Relaxed structures from a DFT study of an O vacancy near the interface of SiO2 on the polar faces of 4H-SiC

They can include metastable forms and reference structures, such as a clean host or a free molecule. Learned potentials proposed many of the starting structures, and made any amorphous part.

A reaction's end (C91H10O63Si120), relaxed in HSE06:
284
Lattice="11.0972 0 0 -0.4268 11.089 0 -0.8096 0.6209 25.9901" pbc="T T T"
C 4.067 4.609 0.52
C 6.17 6.878 0.634
C 3.177 7.624 0.643
C 8.347 9.092 0.603
C 8.02 1.087 0.716
C 4.965 1.639 0.69
C 0.981 5.322 0.731
C 10.919 0.198 0.832
C 1.922 2.408 0.805
C 7.06 3.914 0.786
C 9.194 6.102 0.793
C 0.213 8.329 0.8
C 5.346 9.833 0.765
C 2.355 10.573 0.794
C 10.027 3.131 0.852
Si 2.768 5.849 1.179
Si 7.086 10.355 1.226
Si 3.658 2.9 1.277
Si 5.754 5.144 1.275
Si 7.875 7.378 1.272
Si 4.901 8.099 1.304
Si 1.517 0.695 1.438
Si 6.636 2.196 1.356
Si 0.634 3.61 1.421
Si 8.747 4.367 1.428
Si -0.208 6.621 1.424
Si 1.922 8.833 1.364
Si 10.028 9.558 1.365
Si 4.075 11.048 1.385
Si 9.668 1.423 1.528
C 2.768 5.853 3.128
C 6.626 2.172 3.24
C 3.65 2.911 3.191
C 5.747 5.135 3.182
C 7.894 7.357 3.18
C 4.901 8.088 3.195
C 1.927 8.82 3.244
C 10.026 9.553 3.249
C 7.068 10.336 3.161
C 1.509 0.691 3.301
C 0.645 3.633 3.289
C 8.75 4.391 3.286
C -0.208 6.596 3.278
C 4.067 11.047 3.256
C 9.627 1.422 3.355
Si 5.339 3.409 3.845
Si 2.368 4.141 3.839
Si 7.452 5.634 3.84
Si 4.468 6.361 3.813
Si 1.514 7.087 3.85
Si 6.614 8.598 3.808
Si 6.204 0.446 3.856
Si 3.222 1.193 3.883
Si 0.238 1.918 3.941
Si 8.32 2.662 3.904
Si 10.464 4.871 3.899
Si 9.596 7.833 3.866
Si 3.633 9.318 3.866
Si 0.644 10.045 3.89
Si 8.75 10.776 3.893
C 6.194 0.433 5.748
C 5.336 3.4 5.743
C 2.365 4.141 5.743
C 7.456 5.624 5.734
C 4.47 6.361 5.718
C 1.509 7.087 5.743
C 6.608 8.586 5.715
C 3.21 1.187 5.775
C 0.221 1.915 5.807
C 8.315 2.653 5.777
C 10.461 4.87 5.773
C 9.598 7.827 5.753
C 3.627 9.317 5.757
C 0.639 10.044 5.779
C 8.742 10.773 5.773
Si 1.502 0.683 6.408
Si 9.596 1.412 6.386
Si 6.604 2.154 6.377
Si 3.636 2.909 6.392
Si 0.658 3.647 6.385
Si 8.741 4.385 6.368
Si 5.747 5.132 6.354
Si 2.78 5.861 6.38
Si -0.202 6.598 6.365
Si 7.879 7.35 6.351
Si 4.904 8.082 6.362
Si 1.925 8.811 6.386
Si 10.026 9.548 6.393
Si 7.034 10.293 6.388
Si 4.061 11.039 6.391
C 8.741 4.374 8.244
C 5.739 5.128 8.236
C -0.201 6.599 8.239
C 7.874 7.35 8.227
C 1.493 0.684 8.293
C 9.588 1.404 8.255
C 6.593 2.139 8.257
C 3.628 2.9 8.286
C 0.657 3.644 8.258
C 2.773 5.857 8.275
C 4.901 8.078 8.257
C 1.921 8.81 8.275
C 10.023 9.549 8.276
C 7.027 10.293 8.28
C 4.051 11.033 8.285
Si 10.05 3.12 8.844
Si 7.002 3.872 8.831
Si 9.173 6.131 8.818
Si 7.885 0.93 8.912
Si 4.895 1.664 8.94
Si 1.922 2.416 8.923
Si 4.046 4.623 8.915
Si 1.064 5.362 8.906
Si 6.177 6.845 8.882
Si 3.202 7.579 8.911
Si 0.21 8.316 8.896
Si 8.308 9.06 8.897
Si 5.322 9.796 8.918
Si 2.346 10.535 8.912
Si -0.653 11.28 8.904
C 10.057 3.103 10.703
C 6.987 3.857 10.68
C 9.168 6.131 10.664
C 7.883 0.931 10.82
C 1.914 2.42 10.824
C 4.045 4.619 10.819
C 1.058 5.353 10.812
C 6.172 6.84 10.777
C 3.2 7.577 10.814
C 0.2 8.305 10.783
C 8.301 9.055 10.789
C 5.316 9.792 10.821
C 2.335 10.534 10.798
C -0.663 11.284 10.793
C 4.886 1.659 10.866
Si 8.737 4.364 11.085
Si 1.477 0.685 11.401
Si 9.591 1.434 11.449
Si 6.611 2.173 11.448
Si 0.608 3.631 11.449
Si 5.777 5.102 11.385
Si 2.769 5.852 11.448
Si -0.252 6.57 11.389
Si 7.888 7.308 11.38
Si 1.903 8.808 11.411
Si 10.018 9.551 11.388
Si 7.026 10.288 11.436
Si 3.606 2.91 11.497
Si 4.907 8.068 11.459
Si 4.027 11.005 11.478
C 8.739 4.343 12.808
C 1.475 0.683 13.255
C 5.819 5.086 13.265
C -0.284 6.536 13.287
C 7.902 7.273 13.273
C 1.879 8.8 13.283
C 10.016 9.562 13.256
C 7.02 10.284 13.323
C 9.581 1.454 13.424
C 6.621 2.181 13.379
C 0.561 3.629 13.396
C 2.783 5.862 13.351
C 4.918 8.057 13.4
C 4.018 10.982 13.4
C 3.581 2.926 13.457
Si 10.194 4.796 13.835
Si 7.639 5.44 13.785
Si 9.596 7.817 13.837
Si 8.357 2.886 13.867
Si 4.552 6.3 13.917
Si 1.42 7.076 13.885
Si 6.663 8.527 13.95
Si 0.617 10.049 13.87
Si 8.729 10.775 13.928
Si 6.167 0.431 13.963
Si 3.158 1.151 13.957
Si 0.222 1.877 13.982
Si 5.347 3.419 13.955
Si 2.239 4.2 14.033
Si 3.553 9.214 14.031
C 8.722 4.411 15.125
H 1.258 7.149 15.331
O 4.771 6.156 15.547
O 9.537 7.94 15.466
O 0.662 10.214 15.512
O 6.052 0.433 15.578
O 2.938 1.029 15.585
O 0.413 1.658 15.641
O 5.502 3.629 15.585
O 1.958 4.482 15.645
O 6.984 8.553 15.579
O 3.314 8.92 15.646
O 8.731 10.5 15.558
Si 8.478 8.989 16.12
Si 1.511 0.543 16.205
H 8.706 4.449 16.21
Si 5.15 4.905 16.515
Si 6.174 0.73 17.146
H 10.35 1.75 17.084
Si 2.357 5.116 17.091
O 2.405 6.73 17.086
Si 3.036 8.228 17.104
O 7.406 1.744 17.348
O 3.837 4.548 17.386
O 4.835 1.45 17.722
O 6.218 5.267 17.663
O 8.717 8.904 17.689
O 4.478 8.172 17.815
O 1.184 11.482 17.803
O 9.977 1.526 17.945
O 6.005 10.386 17.866
O 2.02 9.079 18.032
O 1.46 4.565 18.32
Si 8.567 2.127 18.4
O 8.652 3.749 18.509
O 8.884 6.434 18.719
Si 5.526 9.054 18.654
Si 8.342 7.949 18.933
Si 1.416 10.297 18.911
O 6.733 8.059 19.047
Si 4.48 2.194 19.121
O 2.913 2.564 19.247
Si 5.802 5.017 19.251
O 5.395 3.469 19.409
Si 8.618 5.031 19.497
Si 1.81 3.665 19.64
O 0.004 9.998 19.621
H 4.757 5.921 19.719
O 8.157 1.439 19.804
O 4.821 9.543 20.009
O 7.142 5.196 20.14
O 2.446 10.627 20.134
O 0.446 2.972 20.176
O 4.892 1.139 20.26
O 9.019 8.535 20.258
O 9.684 4.776 20.675
Si 3.983 10.749 20.658
Si 10.055 9.639 20.802
O 2.378 4.582 20.878
Si 8.623 1.093 21.306
Si -0.591 3.531 21.307
O 9.201 10.912 21.309
O 9.5 2.375 21.808
O 1.078 6.647 21.792
O -0.219 8.962 22.022
O 7.263 0.843 22.177
Si 1.607 5.163 22.185
O 4.381 10.688 22.224
O 0.345 4.166 22.48
Si 0.18 7.593 22.748
Si 5.595 11.361 23.071
O 9.975 6.71 23.178
O 2.455 5.329 23.551
O 8.379 8.784 23.877
H 6.309 7.877 23.961
O 5.326 1.348 24.052
O 8.77 4.492 24.096
O 1.052 7.887 24.083
O 6.163 10.24 24.098
O 4.162 3.584 24.215
O 3.789 8.039 24.217
O 4.991 5.853 24.329
H 8.3 7.903 24.26
O 8.528 11.204 24.336
O 2.691 1.526 24.392
O 2.341 10.063 24.359
O 0.017 11.295 24.39
O 10.108 2.401 24.518
Si 9.604 5.842 24.468
Si 3.628 5.03 24.623
Si 5.188 7.401 24.743
Si 7.632 9.927 24.712
Si 4.141 2.117 24.808
Si 2.363 8.512 24.782
Si 1.525 11.302 24.944
Si 10.198 0.863 24.979
Si 8.859 3.236 25.119
O 7.552 2.21 25.347
O -0.111 5.666 25.319
O 8.495 6.684 25.336
H 1.032 3.031 25.702
H 6.299 4.521 25.683
H -0.61 8.913 25.695
H 4.491 10.46 25.662
